| Crystal | Space group | System | Theory | Remark | Result |
|---|---|---|---|---|---|
| Y2Ru | I4/mmm, No. 139 | - | r2SCAN+rVV10 | - | V/N 24.9 A^3/atom |
| Sc2GeTe4 | C2/m, No. 12 | Ga atom occupying a Ge lattice site, in the growth that favours it most | r2SCAN+rVV10 with HSE06 band edges | - | formation energy in the 0 charge state with the Fermi level at the valence band maximum 0.84 eV; formation energy in the -1 charge state with the Fermi level at the valence band maximum 1.02 eV |
| Mg2C3 (dimagnesium tricarbide) | C2/m, No. 12 | (20-1) facet, top layer C, then Mg, C and Mg, from the bulk band edges | HSE06 | - | electron affinity 2.07 eV |
| tetragonal pentatungsten trisilicide | - | Ag at infinite dilution | r²SCAN | it replaces W; with a chemical potential of 0.0 eV for the replaced atom | solution energy relative to the elemental solute 1.99 eV |
| Sc5Ag4Si6 | Immm, No. 71 | (001) facet, top layer Sc, then 2 Ag | r²SCAN | - | work function Φ 2.46 eV |
| GdBiO4 | C2/c, No. 15 | (110) facet, top layer O, then Bi | r²SCAN | - | out-of-plane displacement of outer oxygen atoms (positive away from the slab centre) -0.75 Å |
| Y3Al5O12 garnet | - | La atom occupying an Al lattice site, site 16a at 0 0 0 | r2SCAN with HSE06 band edges | further charges may be stable | ZPL energy for electron capture by the +1 charge state 5.30 eV; reorganisation energy λ for electron capture by a centre of charge +1 1.44 eV; avg. phonon energy (e⁻ capture at q = +1) 64 meV; lower limit of the Huang-Rhys parameter for electron capture at q = +1 22.6; classical activation energy for non-radiative electron capture by a centre of charge +1 2.58 eV; vertical emission energy for radiative electron capture by the +1 state 3.86 eV |
| Bi4Nb2O11 | P-1, No. 2 | (010) facet, top layer BiO, then O, from the bulk band edges | r²SCAN | - | electron affinity 3.03 eV |